DFT results

crystal; symmetry; case; functional; cell volume per atom [A^3/atom]
cubic TiRh₇; Fm3̄m; +2% isotropic strain within the (001) plane; r2SCAN+SOC; 14.1
monoclinic ordered Cs₀.₅K₀.₅HS; Pm; -; r2SCAN+SOC; 27.7